Calculated properties

1. N2 on α-quartz SiO2(0001) with 9.7 geminal silanols per nm², coverage 0.70 per nm², intact: r2SCAN+rVV10 (remark: this method missed its lab check) adsorption energy E_ads (negative = exothermic) -0.15 eV
2. SiMe3F adsorbed on bare NiSi(010), in the setting Pnma, whose b is the shortest axis, coverage 0.89 per nm², intact: r2SCAN+rVV10 (remark: not checked against measurements; the thin slab distorts; the surface is metastable, as it has a lower form; at best metastable, as a reacted form is lower in r2SCAN+rVV10) adsorption energy E_ads (negative = exothermic) -0.55 eV
3. N2H4 adsorbed on the clean m-ZrO2(-111) surface, coverage 0.75 per nm², intact: rev-vdW-DF2//r2SCAN+rVV10 adsorption energy E_ads (negative = exothermic) -1.78 eV
4. CH3C(CH2)OH adsorbed on the Rh(111) surface: RPBE//rev-vdW-DF2 (remark: the same calculation in rev-vdW-DF2 missed its lab check) E_ads (negative if bound) -0.10 eV, ΔE_form with CH4, H2O and H2 gases as the energy reference 3.62 eV
5. SiClF3/CoSi2(111) (Si-terminated): optB88-vdW//rev-vdW-DF2 (remark: the same calculation in rev-vdW-DF2 missed its lab check) E_ads (negative if bound) -0.34 eV, formation energy relative to HF(g), SiH4(g), HCl(g) and H2(g) -5.16 eV
6. (benzene)(1,3-cyclohexadiene)ruthenium adsorbed on Ru(0001), with a quarter layer of O in hcp hollows (2×2), coverage 0.99 per nm², intact: rev-vdW-DF2 (remark: not checked against measurements) adsorption energy E_ads (negative = exothermic) -1.14 eV
7. SiMe2(NMe2)2 adsorbed on AlN(0001), with NH2 on three in four of the top Al atoms and NH3 on the rest, coverage 1.00 per nm², intact: RPBE-D3//r2SCAN+rVV10 (remark: not checked against measurements; the slab has an unscreened polarization field) adsorption energy E_ads (negative = exothermic) -0.59 eV
8. BuPO3H2 adsorbed on amorphous Al2O3 with 7.2 OH per nm², coverage 0.45 per nm², intact: ωB97M-V//r2SCAN+rVV10 (remark: not checked against measurements; one small patch, and a learned potential made the glass; the surface is metastable, as it has a lower form) adsorption energy E_ads (negative = exothermic) -2.55 eV